DFT results

- AlBiSe, 2D sheet: r²SCAN E_vac − E_CBM 3.08 eV
- RuAl12(001) (space group Im-3), 11.2 Å thick film: HSE calculated VBM–CBM gap 0.00 eV
- Ga5AlAs2Sb4 (space group Cm), neutral H interstitial, 36-atom cell: r²SCAN largest displacement magnitude among host-lattice atoms 0.597 Å
- Sn3PtS4Se4 (space group P3m1), Ga substituting for Sn (site 1 of 3), on 1 of 9 sublattice sites: r²SCAN+rVV10 ΔE_sub 0.43 eV
- RhCo (space group P3m1): PBEsol+SOC density of states N(E) averaged over approximately EF ± 0.4 eV 1.304 states/eV per atom, largest local spin magnetic moment μ_spin 1.873 μ_B, highest atom-resolved orbital moment mL in absolute value 0.100 μ_B
- SnGe12Si3 (space group Pm), P substituting for Ge (site 9 of 12), on 1 of 24 sublattice sites: MACE-MPA-0 (machine-learned potential) ΔE_sub -0.01 eV
- Sc3Ru2PdIn3 (space group P-62m), (10-10) surface, 19.8 Å film: r²SCAN+SOC (remark: doubtful: it includes the strain energy of another functional's geometry) γ_surf 1.41 J/m²
- CaIn2Ga2 (space group I4/mmm), neutral Ca interstitial, 25-atom cell: LDA density of states N(E) averaged over approximately EF ± 0.4 eV 0.406 states/eV per atom
- Pt5Au (space group P4/mmm): r²SCAN+rVV10 density of states N(E) averaged over approximately EF ± 0.4 eV 1.269 states/eV per atom
- YPd4Au3 (space group Pmma), Ag substituting for Au (site 2 of 3), on 1 of 12 sublattice sites: GGA-PBEsol ΔE_sub 0.34 eV
- TiAu4 (space group C2/m), Cd substituting for Au, on 1 of 24 sublattice sites: SevenNet-l3i5 (machine-learned potential) ΔE_sub 0.09 eV
- Pd9CuBi2 (space group P4/mmm), neutral interstitial He, vs. pure elements, 24 atoms/cell: N12 (remark: doubtful: it includes the strain energy of another functional's geometry) ΔEf 3.08 eV
- In3AlP3Sb (space group Pm), neutral Al-on-In antisite (next to 4 P), 32-atom cell, from the pure elements: MACE-MPA-0 (machine-learned potential) ΔEf -0.29 eV
- Sr2CoPtO6 (space group I4/m): GGA-PBEsol density of states N(E) averaged over approximately EF ± 0.2 eV 0.599 states/eV per atom, spin polarisation near the Fermi level -55.61 %, Hill-averaged shear modulus GH 51.19 GPa, aggregate Young's modulus Y (VRH) 137.5 GPa, second-order elastic constant C11 277.8 GPa, second-order elastic constant C12 125.0 GPa
- LaPd2Sb2 (space group Cmme): r²SCAN density of states N(E) averaged over approximately EF ± 0.4 eV 0.385 states/eV per atom
- Pd5CuAl6 (space group P2/m), neutral interstitial H, vs. pure elements, 24 atoms/cell: MACE-MPA-0 (machine-learned potential) ΔEf 0.82 eV
- RhPtGa4 (space group P4/mmm), neutral Rh vacancy defect, vs. pure elements, 48 atoms/cell: r²SCAN (remark: doubtful) ΔEf 1.64 eV
- Nb7Ir6 (space group R-3m), (10-11) surface, 4.5 Å film: r²SCAN γ_surf 2.82 J/m²
- Na4RuH6 (space group R-3c), Ir substituting for Ru, 1 in 4: r²SCAN unit cell dimension a 9.088 Å, lattice constant c 11.35 Å, average distance from the impurity site to the 6 nearest atoms 1.694 Å, relative change in volume per atom 1.775 %
- Nb3Au2 (space group I4/mmm): r²SCAN+rVV10 density of states N(E) averaged over approximately EF ± 0.4 eV 0.607 states/eV per atom
- RbO2Cl (space group Cmcm): GGA-PBEsol volume per atom 19.8 Å^3/atom
- WMo3P6As2 (space group Cm), neutral W-on-As antisite (next to 3 Mo and 1 P), 36-atom cell, from the pure elements: r²SCAN ΔEf 3.65 eV
- CrAsTe (space group P213): LDA calculated VBM–CBM gap 0.54 eV
- TbAl2Si2 (space group P-3m1): GGA-PBEsol density of states N(E) averaged over approximately EF ± 0.2 eV 1.650 states/eV per atom, spin polarisation near the Fermi level -84.17 %, largest local spin magnetic moment μ_spin 5.799 μ_B